When rock-salt TaC (space group Fm-3m) is calculated with PBEsol (remark: doubtful), the mean density of states in a window of roughly ±0.4 eV centred on EF is 0.318 states/eV per atom.